Rh_5 cluster on monolayer MoSe2, unreacted with the surface / GGA-PBEsol (remark: the same calculation in r2SCAN+rVV10 missed its lab check; the flat form isn't level) / energy of the heaped or upright form less the flat-lying form -0.73 eV
a C dangling bond (backed by three Si) with added Cl near the interface of SiO2 on the polar faces of 4H-SiC, 0.9 Å into the 4H-SiC from interface 2, the C face, (000-1), of 4H-SiC against SiO2 / HISS (remark: one site in one model; the site was built around H, so may be tight; a lower structure may be missing; not checked against measurements) / dissociation energy for release of a free Cl atom, defect charge q = 0 in both initial and final states 2.24 eV / binding energy relative to an isolated Cl atom (positive if bound) with the Fermi level at the 4H-SiC valence band maximum 2.24 eV / Eb vs. free Cl atom (EF = Ev + Eg/2 in 4H-SiC, > 0 if bound) 2.24 eV / binding energy relative to an isolated Cl atom with the Fermi level at the conduction band minimum of 4H-SiC (positive = bound) 0.84 eV
amorphous TiO2 surface with an OH density of 4.1 nm⁻², bis(ethylcyclopentadienyl)ruthenium adsorbed on a full inhibitor layer of pyridine (bound by pyridine + H* → C5H6N*; 1.4 per nm²), 1.46 nm² cell / transition-state theory on r²SCAN+rVV10 (remark: not checked against measurements; one patch of a glass that a learned potential made; the reference layer relaxed to a lower form; with estimated vibrations) / Arrhenius E_des for intact molecular desorption at 250 °C 0.87 eV / log₁₀ of the Arrhenius prefactor for desorption of the intact molecule, in s⁻¹, at 250 °C 18.2 / decadic logarithm of the molecular desorption rate constant in s⁻¹ at 150 °C 7.9 / decadic logarithm of the molecular desorption rate constant in s⁻¹ at 250 °C 9.9 / decadic logarithm of the molecular desorption rate constant in s⁻¹ at 350 °C 11.2
gas-phase dissociative electron attachment e⁻ + As(SiMe3)Cl2 → As(SiMe3)Cl + Cl⁻ / CCSD(T)//ωB97X-D3(BJ) (remark: not checked against measurements) / 0 K thermochemical limit for the reaction -0.32 eV
HO2⁻-induced Zr–O scission in Zr(OH)3-OZr(OH)3 (a cluster mimicking ZrO2) in aqueous medium via a pathway that preserves the reagent's O–O bond, 3 further explicit waters, etchant at 1 mol/L, a path on which the metal first binds the new group / r²SCAN-D4/SMD//B3LYP-D4 (remark: this method missed its lab check; no saddle was found, so a constrained structure stands in for it; includes the metal's uptake of water; the metal may hold too few waters; forms with a further bridge, which can be much lower, were left out) / Gibbs free energy of the first transition state (Zr-O bond formation) relative to the separated reactants at 25 °C -65.3 kJ/mol
substrate-free Hf0.5Zr0.5O2 film 6 cation layers thick, cut parallel to the (001) plane of the antipolar Pbca crystal, indexed on a 10.0 × 5.2 × 5.1 Å cell, Hf and Zr in alternate planes, with 5 H2O taken up on each face per 53 Å² cell / r²SCAN on r²SCAN+rVV10 geometries (remark: not checked against measurements; some molecules are loosely bound and turn easily; sensitive to the arrangement of H) / absolute vacuum-level difference between the two surfaces 0.01 eV
the reaction Mo(PF3)6(g) + 2 SiCl4(g) + 4 H2(g) → MoSi2(s) + 6 PF3(g) + 8 HCl(g) / RPBE//rev-vdW-DF2 (remark: this method missed its lab check, putting depositions too far uphill) / electronic energy of reaction 5.95 eV / reaction free energy at 200 °C with each gas at 1 bar 0.01 eV / reaction free energy at 300 °C with each gas at 1 bar -1.14 eV / reaction free energy at 400 °C with each gas at 1 bar -2.27 eV
clean AlAs(110), reaction AsH2C(CH3)3(g) → AsHC(CH3)3* + H* (dissociative adsorption; AsHC(CH3)3 goes to the Al atom and H to the As atom) at two bonded surface atoms (bare Al and bare As), 1.36 nm² cell / RPBE//r²SCAN+rVV10 (remark: r2SCAN+rVV10 missed its lab check on barriers) / activation barrier from the adsorbed state 1.15 eV / ΔETS with reactants at infinite separation as reference 0.86 eV / energy barrier of the reverse step 0.82 eV